DFT results

1. Al3Ge4Sm2 (Cmce): DFT (r2SCAN) C11 106 GPa, C12 53.2 GPa, C13 61.6 GPa, C22 156 GPa, C23 56.6 GPa, C33 130 GPa